formula  space group  case  functional  remark  result
ZrIBr2  Amm2  neutral Zr-on-I antisite defect (Zr_I), 32-atom cell  r²SCAN+D3(BJ)  -  average displacement of first-nearest-neighbor atoms away from the defect site -0.081 angstrom; maximum host-atom displacement 1.402 angstrom
Pd2ZnIn  Fm-3m  neutral Pd vacancy, 32-atom cell  r2SCAN  -  average displacement of first-nearest-neighbor atoms away from the defect site -0.087 angstrom; maximum host-atom displacement 0.164 angstrom
Sc4CNSe2  P2/m  neutral C vacancy, 32-atom cell  r2SCAN  -  average displacement of first-nearest-neighbor atoms away from the defect site 0.140 angstrom; maximum host-atom displacement 0.150 angstrom
Nb2MoCrN4  Pm  neutral N vacancy (next to 3 Cr and 3 Nb), 32-atom cell  r2SCAN  -  average displacement of first-nearest-neighbor atoms away from the defect site 0.021 angstrom; maximum host-atom displacement 0.079 angstrom
RuCoAl2  Pmm2  neutral missing Ru atom (v_Ru) (next to 8 Al), 24-atom cell  r2SCAN  -  average displacement of first-nearest-neighbor atoms away from the defect site -0.028 angstrom; maximum host-atom displacement 0.052 angstrom
Ga2AlN3  P-4m2  neutral missing Ga atom (v_Ga) (site 1 of 3), 48-atom cell  r2SCAN  doubtful: the cell, or its vacuum, may be too small for this result  average displacement of first-nearest-neighbor atoms away from the defect site 0.481 angstrom; maximum host-atom displacement 0.810 angstrom
Ru2FeAl  P4/mmm  neutral Fe-on-Al antisite, 32-atom cell  r2SCAN  -  average displacement of first-nearest-neighbor atoms away from the defect site -0.010 angstrom; maximum host-atom displacement 0.011 angstrom
Nb7V  I4/mmm  neutral missing vanadium atom (Va_V), 32-atom cell  r2SCAN  doubtful: the result may have an error that comes from the set-up or the analysis  average displacement of first-nearest-neighbor atoms away from the defect site -0.001 angstrom
SrRhF6  R-3m  neutral F vacancy, 24-atom cell  r2SCAN  -  average displacement of first-nearest-neighbor atoms away from the defect site -0.037 angstrom; maximum host-atom displacement 0.365 angstrom
K5AgO2Cl2  Cmmm  neutral missing K atom (v_K) (13-fold site), 30-atom cell  r2SCAN  -  average displacement of first-nearest-neighbor atoms away from the defect site 0.105 angstrom; maximum host-atom displacement 0.452 angstrom
LaZnHfAs3  P2_1/m  neutral As-on-Zn antisite defect (As_Zn), 24-atom cell  r2SCAN  -  average displacement of first-nearest-neighbor atoms away from the defect site 0.110 angstrom; maximum host-atom displacement 0.279 angstrom
Li4SSe  P4/mmm  neutral missing S atom (v_S), 48-atom cell  r2SCAN  -  average displacement of first-nearest-neighbor atoms away from the defect site 0.033 angstrom; maximum host-atom displacement 0.033 angstrom
SrAg2BiF8  P-1  neutral missing Ag atom (v_Ag), 36-atom cell  r2SCAN  -  average displacement of first-nearest-neighbor atoms away from the defect site 0.234 angstrom; maximum host-atom displacement 0.520 angstrom
Hf3Si3N8  C2  neutral missing N atom (v_N) (site 4 of 4), 28-atom cell  r2SCAN  doubtful: the result may have an error that comes from the set-up or the analysis  average displacement of first-nearest-neighbor atoms away from the defect site -0.098 angstrom
AgIn2Sn2  I4mm  neutral In-on-Ag antisite, 25-atom cell  r2SCAN  -  average displacement of first-nearest-neighbor atoms away from the defect site 0.076 angstrom; maximum host-atom displacement 0.180 angstrom
Sr3FeN3  P63/m  neutral Fe vacancy, 28-atom cell  r2SCAN  -  average displacement of first-nearest-neighbor atoms away from the defect site 0.556 angstrom; maximum host-atom displacement 0.566 angstrom